{"compound": "Sr2AsI", "space_group": "R-3m", "method": "DFT (r2SCAN)", "hole effective mass (harmonic mean over directions) [m_0]": 0.727, "G_Hill [GPa]": 18.47, "aggregate Young's modulus Y (VRH) [GPa]": 45.72, "elastic constant C11 [GPa]": 60.16, "elastic constant C12 [GPa]": 16.52}